Within r2SCAN with semicore states, an O atom (bonded to 3 Ga at 1.83 to 1.96 Å) in a-InGaZnO4 cooled at a rate of 3 × 10¹² K/s (quenched structure 7, no defects) (remark: such values missed their lab check; a learned potential made the glass; the sign means little, as η is near 1) is found to have a ¹⁷O quadrupolar coupling constant C_Q of -2.90 MHz.